First-principles data

* aqueous [Ni(C2H2N3)(C2H3N3)(H2O)4]⁺, octahedral, triplet, ligand bound by 2 ring N, protonated at ring N; ligand, in any protonation state: 1,2,4-triazole: B3LYP-D4/C-PCM with no outer waters shortest bond length from Ni to the ligand's ring N 2.030 Å, longest bond length from Ni to the ligand's ring N 2.057 Å, shortest nickel–water bond length 2.126 Å, longest Ni–OH2 bond length 2.136 Å